DFT results

Si4GeSn3 (space group R3m), -2% biaxial strain in the (0001) plane
functional: r2SCAN meta-GGA
lattice constant a: 4.061 Å
lattice constant c: 41.69 Å
density: 4.527 g/cm³
mean distance to the nearest neighbour: 2.479 Å
shortest distance from Sn to its first shell of neighbours: 2.535 Å
longest distance from Sn to its first shell of neighbours: 2.701 Å

monoclinic W4SeS3Te4 (space group Cm, No. 8)
functional: r2SCAN+D3(BJ)
volume: 22.7 Å³ per atom

triclinic HfVTa4Nb4 (space group P-1, No. 2)
functional: HSE06 hybrid DFT
density of states within about 0.4 eV of the Fermi level: 1.032 states/eV per atom
highest zone-centre vibration of the computed cell: 205.2 cm⁻¹
energy of mixing from VTa2Nb2 and HfTa2Nb2 in the C2/m structure: 3.058 meV/atom

CdPb5Se6 (space group C2/m)
functional: PET-OMAD-S (machine-learned potential)
shear modulus (Hill average): 20.93 GPa
Young's modulus (Hill average): 55.13 GPa
highest zone-centre vibration of the computed cell: 143.4 cm⁻¹
energy of mixing from PbSe and CdSe in the Fm-3m structure: 5.203 meV/atom
Poisson's ratio (Hill average): 0.317
longitudinal speed of sound in a polycrystal: 3.085 km/s